Simulation summary

PBEsol on r2SCAN geometries run on orthorhombic molybdenum mononitride (MoN) (Pnma, No. 62), vacancy-mediated migration of hafnium, on the Mo site, paired with a V_Mo, axes b < c < a (remark: not checked against measurements; the perfect host can distort, which makes this less sure; a structure wasn't relaxed in its final electronic state; activation energies built on it missed their lab check) finished: diffusion barrier along [010] = 3.26 eV, upper bound on the migration barrier within the (100) plane = 3.51 eV, upper limit on the migration energy for diffusion in all three dimensions = 3.51 eV, highest saddle-point energy for solute jumps, relative to the most stable solute–vacancy pair = 2.91 eV
r2SCAN+rVV10 run on hydroxylated m-HfO₂(-111) slab with 2.3 singly coordinated and 2.3 bridge-bonded OH groups per nm² of surface, C atom (bonded to 3 H and C; one of 6 alike) of intact adsorbed W(NtBu)2(NMe2)2, at a coverage of 0.57/nm² (remark: at best metastable, as a reacted form is lower) finished: C–H bond length = 1.09 Å, C–C bond length = 1.53 Å, height z (z = 0 at the top heavy atom of the adsorbate-free surface) = 3.7 Å
TASK run on near-interface O vacancy with 2 N substituted for 2 O beside it, for amorphous Al₂O₃ on amorphous InGaZnO₄, at a depth of 6.4 Å in amorphous InGaZnO₄ from interface 1 (remark: one site in one model; one charge is only metastable; the glass itself may hold the carrier; a nearby site is lower; a lower state of another sort isn't counted; includes a wider rearrangement of the stack; an unsure charge correction; the same calculation in HSE06 missed its lab check) finished: Fermi level above the amorphous InGaZnO₄ VBM at which charge states +6 and +5 have equal formation energy = -0.07 eV
binary-encounter-Bethe (BEB) theory on Hartree-Fock orbitals with an ωB97M-V threshold run on gaseous TiCl3(OiPr), name: trichloro(isopropoxo)titanium (remark: not checked against measurements) finished: Maxwellian electron-impact ionization rate coefficient at Te = 2 eV = 2.5e-16 m³/s